Computed values

compound & symmetry & case & theory & remark & result \\
\hline
Ba$_{3}$(VO)$_{2}$(PO$_{4}$)$_{4}$ & No. 2 & C dopant on an O site, lattice site 2i, frac. coords [0.05, 0.48, 0.13] & HSE06 & further charges may be stable & transition level ε(+3/+2) measured from the VBM 1.00 eV; transition level ε(+3/+2) measured down from the CBM 2.22 eV; transition level ε(+2/+1) measured from the VBM 1.65 eV; transition level ε(+2/+1) measured down from the CBM 1.57 eV \\
monoclinic zirconium dioxide & - & Ti dopant on a Zr site paired with a C dopant on an O site & HSE06 & - & transition level ε(+4/+2) measured from the VBM 2.54 eV; transition level ε(+4/+2) measured down from the CBM 2.67 eV; transition level ε(+2/−2) measured from the VBM 3.20 eV; transition level ε(+2/−2) measured down from the CBM 2.01 eV \\
K$_{2}$Ag$_{4}$S$_{3}$ & No. 12 & Fe dopant on an Ag site, lattice site 4i, frac. coords [0.49, 0, 0.62] & r2SCAN with HSE06 band edges & further charges may be stable & transition level ε(+2/+1) measured from the VBM 0.44 eV; transition level ε(+2/+1) measured down from the CBM 0.43 eV \\
BiInTeS2 & P21/m & S on Te's site & DD-RSH-CAM & further charges may be stable & transition level ε(+2/0) measured from the VBM 0.50 eV; transition level ε(+2/0) measured down from the CBM 1.13 eV \\
Al2SbAs & I-42d & Al vacancy & r2SCAN+rVV10 with HSE06 band edges & further charges may be stable & transition level ε(+1/0) measured from the VBM 0.49 eV; transition level ε(+1/0) measured down from the CBM 1.34 eV; transition level ε(0/−1) measured from the VBM 0.49 eV; transition level ε(0/−1) measured down from the CBM 1.33 eV; transition level ε(−1/−2) measured from the VBM 0.72 eV; transition level ε(−1/−2) measured down from the CBM 1.11 eV \\
CaMg(AsO4)F & C2/c & O vacancy, site 8f at 0.18 0.44 0.92 & r2SCAN with HSE06 band edges & further charges may be stable & transition level ε(+2/0) measured from the VBM 2.67 eV; transition level ε(+2/0) measured down from the CBM 3.65 eV \\
α-gallium(III) oxide & - & vacancy on the O sublattice & DD-RSH-CAM & further charges may be stable & transition level ε(+2/0) measured from the VBM 4.25 eV; transition level ε(+2/0) measured down from the CBM 1.64 eV \\
Sn2O(SO4) & P-421c & Li on Sn's site, site 8e at 0.02 0.29 0.76 & r2SCAN with HSE06 band edges & - & transition level ε(0/−1) measured from the VBM 1.32 eV; transition level ε(0/−1) measured down from the CBM 3.28 eV \\
Sr$_{3}$Ga$_{2}$O$_{6}$ & No. 139 & F dopant on an O site, at (x, y, z) = (0, 0.5, 0.08), Wyckoff 8g & HSE06 & - & transition level ε(+1/0) measured from the VBM 2.83 eV; transition level ε(+1/0) measured down from the CBM 0.02 eV \\
theta-aluminum oxide & No. 12 & N dopant on an O site paired with a Hf dopant on an Al site & PBE0 & - & transition level ε(+2/+1) measured from the VBM 1.18 eV; transition level ε(+1/0) measured from the VBM 1.93 eV; transition level ε(0/−1) measured from the VBM 6.56 eV; transition level ε(−1/−2) measured from the VBM 6.69 eV \\
Sr$_{4}$SbAsO & No. 107 & Te dopant on a Sb site & r2SCAN+rVV10 with HSE06 band edges & - & transition level ε(+1/0) measured from the VBM 1.73 eV; transition level ε(+1/0) measured down from the CBM 0.01 eV \\
Ruddlesden-Popper SrLa$_{2}$Al$_{2}$O$_{7}$ & No. 139 & La antisite on the Sr site & DD-RSH-CAM & further charges may be stable & transition level ε(+1/0) measured from the VBM 5.61 eV; transition level ε(+1/0) measured down from the CBM 0.02 eV \\
monocalcium aluminate & No. 11 & N dopant on an O site, 2e site (0.14, 0.25, 0.07) & HSE06 & further charges may be stable & transition level ε(+3/+1) measured from the VBM 0.69 eV; transition level ε(+3/+1) measured down from the CBM 6.19 eV; transition level ε(+1/0) measured from the VBM 0.84 eV; transition level ε(+1/0) measured down from the CBM 6.04 eV; transition level ε(0/−1) measured from the VBM 2.25 eV; transition level ε(0/−1) measured down from the CBM 4.63 eV \\
magnesium boron nitride & No. 123 & Li dopant on a Mg site, 2h site at (0.5, 0.5, 0.26) & DD-RSH-CAM & further charges may be stable & transition level ε(0/−1) measured from the VBM 0.89 eV; transition level ε(0/−1) measured down from the CBM 0.98 eV \\
Ti(SeO$_{3}$)$_{2}$ & No. 14 & F dopant on an O site, 4e site (0.1, 0.05, 0.75) & r2SCAN with HSE06 band edges & - & transition level ε(+1/0) measured from the VBM 2.83 eV; transition level ε(+1/0) measured down from the CBM 1.20 eV; transition level ε(0/−1) measured from the VBM 3.01 eV; transition level ε(0/−1) measured down from the CBM 1.02 eV \\
Na$_{2}$PdO$_{2}$ & No. 71 & F dopant on an O site & r2SCAN with HSE06 band edges & - & transition level ε(+1/0) measured from the VBM 1.44 eV; transition level ε(+1/0) measured down from the CBM 1.67 eV; transition level ε(0/−1) measured from the VBM 2.13 eV; transition level ε(0/−1) measured down from the CBM 0.98 eV \\